Calculated properties

r2SCAN+rVV10 predicts that Nb₃VO₁₀ (Pm, monoclinic) (remark: doubtful: the cell and its end members may not have kept one structure) has a formation energy referenced to the Pmmn phases of V₂O₅ and Nb₂O₅ of 13.69 meV/atom.